{"compound": "Ge(111):H with one H per top Ge", "system": "etch step (*Ge)3GeI + I2(g) → (*Ge)2GeI2 + *GeI (I2 breaking the Ge-Ge back bond), 1.25 nm^2 surface supercell", "method": "r2SCAN+rVV10", "remark": "other bonds change too", "change in zero-point energy from the adsorbed state to the transition state [eV]": -0.01, "ZPE correction to the transition-state energy (vs. separated reactants) [eV]": 0.00}
{"compound": "HfF4(100)", "system": "ligand transfer F* + Al(C2H5)3 → C2H5* + AlF(C2H5)2, which hands C2H5 to a top Hf atom (originally bonded to 6 F), 1.52 nm² cell", "method": "r2SCAN+rVV10", "change in zero-point energy from the adsorbed state to the transition state [eV]": -0.03, "ZPE correction to the transition-state energy (vs. separated reactants) [eV]": 0.01, "ΔZPE_ads (before reaction) [eV]": 0.04, "change in zero-point energy from the separated reactants to the separated products [eV]": -0.02}
{"compound": "hydroxylated m-HfO2 ((-111)) with surface densities of 2.3 terminal OH, 2.3 bridging OH and 2.3 H2O per nm²", "system": "reaction O-H* + SiH3(NiPr2) → O-SiH3* + HNiPr2 (first ligand exchange), periodic surface cell, 1.31 nm²", "method": "r2SCAN+rVV10", "ΔE_ZPE of the intrinsic activation barrier (adsorbed state → TS) [eV]": -0.06, "ZPE correction to the transition state energy, referenced to the separated reactants [eV]": -0.04, "zero-point vibrational energy (ZPVE) correction to the adsorption energy of the reactant before it reacts [eV]": 0.02, "zero-point correction to ΔE_rxn, from the separated reactants to the separated products [eV]": 0.06}
{"compound": "Co(0001) surface, no adsorbates or surface termination groups", "system": "reaction Pt(MeCp)Me3 → Pt(MeCp)Me2* + Me* (dissociative adsorption), periodic surface cell, 0.84 nm²", "method": "r2SCAN+rVV10", "ΔE_ZPE of the intrinsic activation barrier (adsorbed state → TS) [eV]": -0.08, "ZPE correction to the transition state energy, referenced to the separated reactants [eV]": -0.11, "zero-point vibrational energy (ZPVE) correction to the adsorption energy of the reactant before it reacts [eV]": -0.02, "change in the product's energy relative to the separated reactants on including ZPE [eV]": -0.08}
{"compound": "amorphous SiO2 surface with 4.1 OH nm⁻²", "system": "etch step (*O)2SiF2 + HF(g) + NH3(g) → (*O)SiF3 + *OH + NH3(g) (HF breaking the Si-O back bond, with NH3 as the proton's relay; once the site has reacted with 1 HF), 1.45 nm² cell, Si site starting with 1.57 and 1.57 Å bonds to F and 1.61 and 1.61 Å bonds to O", "method": "r2SCAN+rVV10", "remark": "one patch of a glass that a learned potential made; one site of one small amorphous model; the surface is metastable, as it has a lower form", "change in zero-point energy from the adsorbed state to the transition state [eV]": -0.02, "ZPE correction to the transition-state energy (vs. separated reactants) [eV]": 0.18, "change in zero-point energy from the separated reactants to the separated products [eV]": 0.10}
{"compound": "OH/H-terminated AlN(10-10) (one OH per surface Al, one H per surface N)", "system": "reaction O-H* + ZnEt2 → O-ZnEt* + C2H6 (first ligand exchange), slab area 0.93 nm² per cell", "method": "r2SCAN+rVV10", "ΔZPE‡ relative to the adsorbed pre-reaction complex [eV]": -0.12, "ZPE correction to the TS energy (relative to separated reactants) [eV]": -0.11, "ΔZPE of adsorption prior to reaction [eV]": 0.01, "zero-point vibrational energy (ZPVE) correction to the energy of reaction, from separated reactants to separated products [eV]": 0.01}
{"compound": "hydroxylated alpha-Al2O3 (0001) surface with 15.3 bridging OH groups per square nanometre", "system": "reaction O-H* + Mn(iPr-amd)2 → O-Mn(iPr-amd)* + HiPr-amd (first ligand exchange; iPr-amd = N,N'-diisopropylacetamidinato), periodic surface cell, 1.37 nm²", "method": "r2SCAN+rVV10", "remark": "crowded by its periodic images", "ΔE_ZPE of the intrinsic activation barrier (adsorbed state → TS) [eV]": -0.11, "ZPE correction to the transition state energy, referenced to the separated reactants [eV]": -0.15}
{"compound": "clean InAs(001)-β2(2×4)", "system": "reaction Sb(CH3)3(g) → Sb(CH3)2* + CH3* (dissociative adsorption) at the two atoms of one dimer (bare As and bare As), the dimer is a top one, 2.96 nm² cell", "method": "r2SCAN+rVV10", "remark": "the adsorbed state is at another site; the saddle covers only part of the step", "ΔE_ZPE of the intrinsic activation barrier (adsorbed state → TS) [eV]": -0.05}
{"compound": "clean InN (11-20) facet", "system": "reaction N2H4(g) → NH2* + NH2* (dissociative adsorption; NH2 goes to the N atom and NH2 to the In atom) at two bonded surface atoms (bare In and bare N), periodic surface cell, 1.40 nm²", "method": "r2SCAN+rVV10", "ΔE_ZPE of the intrinsic activation barrier (adsorbed state → TS) [eV]": -0.07, "ZPE correction to the transition state energy, referenced to the separated reactants [eV]": -0.02, "zero-point vibrational energy (ZPVE) correction to the adsorption energy of the reactant before it reacts [eV]": 0.05, "change in the product's energy relative to the separated reactants on including ZPE [eV]": 0.01}
{"compound": "clean InSb (110) facet", "system": "reaction SiH4(g) → SiH3* + H* (dissociative adsorption; SiH3 goes to the Sb atom and H to the In atom) at two bonded surface atoms (bare In and bare Sb), periodic surface cell, 1.80 nm²", "method": "r2SCAN+rVV10", "ΔE_ZPE of the intrinsic activation barrier (adsorbed state → TS) [eV]": -0.05, "ZPE correction to the transition state energy, referenced to the separated reactants [eV]": -0.02, "zero-point vibrational energy (ZPVE) correction to the adsorption energy of the reactant before it reacts [eV]": 0.03, "change in the product's energy relative to the separated reactants on including ZPE [eV]": -0.01}
{"compound": "hydrogen-covered germanium (001) 2×1 surface", "system": "reaction SiHCl3(g) + H* → SiHCl2* + HCl(g) (exchange with a surface group; the molecule's Si atom gives one of its own H atoms to the leaving group, and takes the surface's) at a surface Sn atom next to Ge, periodic surface cell, 2.56 nm²", "method": "r2SCAN+rVV10", "zero-point correction to the reaction barrier measured from an intermediate state [eV]": -0.09, "ZPE correction to the transition state energy, referenced to the separated reactants [eV]": -0.04, "zero-point vibrational energy (ZPVE) correction to the adsorption energy of the reactant before it reacts [eV]": 0.01, "zero-point correction to ΔE_rxn, from the separated reactants to the separated products [eV]": -0.03}
{"compound": "bixbyite In2O3(111) with a bridging hydroxyl coverage of 3.4 OH/nm²", "system": "reaction O-H* + (O)2InMe* → (O)3In* + CH4 (later ligand exchange; following O-H* + InMe3 → O-InMe2* + CH4 and then O-H* + O-InMe2* → (O)2InMe* + CH4; the grafted In is bonded to three O of the surface), periodic surface cell, 1.78 nm²", "method": "r2SCAN+rVV10", "remark": "charge probably enters the slab's conduction band, so it's sensitive to the k-mesh and method; the saddle covers only a later part of the step", "ΔZPE‡ [eV]": -0.13}
{"compound": "otherwise H-passivated 3C-SiC(001)-2×1", "system": "reaction H(g) + CH3* → CH2* + H2(g) (abstraction by a radical) at a surface Si atom, H bonded to a neighbouring Si, A = 1.52 nm² per cell", "method": "r2SCAN+rVV10", "remark": "the surface has already gained unpaired spins", "ΔE_ZPE of the intrinsic activation barrier (adsorbed state → TS) [eV]": -0.22, "zero-point vibrational energy (ZPVE) correction to the adsorption energy of the reactant before it reacts [eV]": 0.16}
{"compound": "clean InP (110) facet", "system": "reaction Sb (adatom) + P (top layer) → Sb (top layer) + P (adatom) (an adatom's exchange into the top layer), periodic surface cell, 1.47 nm²", "method": "r2SCAN+rVV10", "ΔZPE‡ [eV]": -0.02}
{"compound": "Cu(111) surface, no adsorbates or surface termination groups", "system": "reaction F* + BF2* → BF3 (ligand's removal by a reducing agent's fragment; following BF3 → BF2* + F*; the grafted B is bonded to two Cu of the surface), periodic surface cell, 0.88 nm²", "method": "r2SCAN+rVV10", "ΔZPE‡ [eV]": 0.00, "change in zero-point energy on reaction to the separated products [eV]": 0.07}
{"compound": "H/Si(110) at a coverage of one H on every top-layer Si atom", "system": "etch step (*Si)(*SiH)2Si• + NF3(g) → (*Si)(*SiH)2SiF + NF2(g) (the dangling bond taking F from NF3), supercell cross-section 1.25 nm²", "method": "r2SCAN+rVV10", "vibrational zero-point correction to ΔE‡ with respect to the pre-reaction adsorption complex [eV]": -0.05, "zero-point energy correction to the TS energy with respect to the isolated reactants [eV]": -0.04, "zero-point vibrational energy (ZPVE) correction to the pre-reaction adsorption energy [eV]": 0.01, "change in zero-point energy from isolated reactants to isolated products [eV]": -0.04}
{"compound": "uncovered (10-10) face of ZnO in the wurtzite structure", "system": "reaction AlMe2(OiPr) → AlMe(OiPr)* + Me* (dissociative adsorption), periodic surface cell, 1.34 nm²", "method": "r2SCAN+rVV10", "ΔE_ZPE of the intrinsic activation barrier (adsorbed state → TS) [eV]": 0.00, "ZPE correction to the transition state energy, referenced to the separated reactants [eV]": 0.03, "zero-point vibrational energy (ZPVE) correction to the adsorption energy of the reactant before it reacts [eV]": 0.02, "change in the product's energy relative to the separated reactants on including ZPE [eV]": 0.03}
{"compound": "β-Si3N4(10-10) (NH2: 4.5 nm⁻², NH: 4.5 nm⁻²)", "system": "etch step (*N)2Si(OH)2 + H2O(g) → (*N)Si(OH)3 + *NH (H2O breaking the Si-N back bond; once the site has reacted with 1 H2O), supercell cross-section 1.32 nm²", "method": "r2SCAN+rVV10", "vibrational zero-point correction to ΔE‡ with respect to the pre-reaction adsorption complex [eV]": -0.08, "zero-point energy correction to the TS energy with respect to the isolated reactants [eV]": 0.00, "zero-point vibrational energy (ZPVE) correction to the pre-reaction adsorption energy [eV]": 0.08, "zero-point term in the energy of reaction, referenced to the separated reactants [eV]": 0.10}
{"compound": "amorphous AlOF", "system": "ligand transfer F* + GeCl4 → Cl* + GeFCl3, which hands Cl to a top Al atom (originally bonded to 4 F and 2 O), 1.39 nm² cell", "method": "r2SCAN+rVV10", "remark": "one site of one small amorphous model; the starting site has a lower form", "change in zero-point energy from the adsorbed state to the transition state [eV]": -0.01, "ZPE correction to the transition-state energy (vs. separated reactants) [eV]": 0.01, "ΔZPE_ads (before reaction) [eV]": 0.02, "change in zero-point energy from the separated reactants to the separated products [eV]": -0.01}
{"compound": "TiN(111), with a full layer of NH in the places of the next N", "system": "reaction N-H* + SiH3(NiPr2) → N-SiH3* + HNiPr2 (first ligand exchange), periodic surface cell, 0.93 nm²", "method": "r2SCAN+rVV10", "ΔE_ZPE of the intrinsic activation barrier (adsorbed state → TS) [eV]": 0.01, "ZPE correction to the transition state energy, referenced to the separated reactants [eV]": 0.01, "zero-point vibrational energy (ZPVE) correction to the adsorption energy of the reactant before it reacts [eV]": 0.00, "zero-point correction to ΔE_rxn, from the separated reactants to the separated products [eV]": 0.05}